| compound | symmetry | theory | total magnetic moment per atom [μB per atom] |
|---|---|---|---|
| HfZrCrN3 | P3m1 | r²SCAN+rVV10 | 0.38 |